Computed values

- Sc₂O₃ (amorphous), one N2 molecule, at one cell's bottleneck, in a ring of 4 Sc and 4 O atoms, centred 0.56 Å from the nearest atom of the undisturbed glass, closest contact N to Sc 2.19 Å: transition-state theory on r²SCAN+rVV10 (remark: not checked against measurements; a learned potential made the glass; bonds of the glass change; for the intact gas, which may also react with the glass; a lower path may be missing; uncertain by an order of magnitude or more; a real film may be far more permeable) decadic logarithm of the gas permeability coefficient in mol·m⁻¹·s⁻¹·Pa⁻¹ for that cell at infinite dilution and 25 °C -86.2, decadic logarithm of the gas permeability coefficient in mol·m⁻¹·s⁻¹·Pa⁻¹ for that cell at infinite dilution and 200 °C -60.0, decadic logarithm of the gas permeability coefficient in mol·m⁻¹·s⁻¹·Pa⁻¹ for that cell at infinite dilution and 400 °C -46.7
- MgAl₂O₄ (amorphous), one triplet O2 molecule: transition-state theory on r²SCAN+rVV10 (remark: not checked against measurements; a learned potential made the glass; the search can miss sites where the gas takes an electron or reacts; for the intact gas, which may also react with the glass; uncertain by an order of magnitude or more; a real film may be far more permeable; in some cells the gas is partly an ion, which semilocal DFT favours, or some of the gas's spin passes to the glass, or one of the path's saddles is unconfirmed, so the barrier may be too low, or a lower path may be missing, or what the saddle joins is unconfirmed, or another electronic state may be lower, or the top is approximate, as no saddle converged, or the gas reacts beyond the saddle, or the barrier is only a lower bound for its path) log₁₀[P/(mol m⁻¹ s⁻¹ Pa⁻¹)] for the dilute gas at 25 °C, 5-cell median -69.5, log₁₀[P/(mol m⁻¹ s⁻¹ Pa⁻¹)] for the dilute gas at 200 °C, 5-cell median -49.6, log₁₀[P/(mol m⁻¹ s⁻¹ Pa⁻¹)] for the dilute gas at 400 °C, 5-cell median -39.6